DFT results

Calculations on the band of the antisymmetric C-H stretch of CH3 bonded to C (one mode per cell) at the reacting site after the step Hf-O-H* + ZnEt2 → Hf-O-ZnEt* + C2H6 (earlier: HfCl4 binds at O-H and loses Cl as HCl, then H2O replaces the grafted group's Cl with OH, releasing HCl (three times)) on α-cristobalite SiO2(101) with 4.9 single silanols per nm² (1.6 nm² cell) with GGA-PBEsol (remark: not checked against measurements; another conformer than in r2SCAN+rVV10; the product may have lower forms) yield an I_IR per cell (E ⊥ surface) of 0.5 km/mol.